monoclinic Al₇BN₈ (space group #8), Er_Al, alloy with ordered site occupancy, 4b crystallographic site with 4 adjacent nitrogen atoms, 1.90 Å away on average; r2SCAN meta-GGA (remark: this charge state isn't settled); Bader charge of the Er atom in charge state +3 1.97 e; Bader charge of the Er atom in charge state -2 1.69 e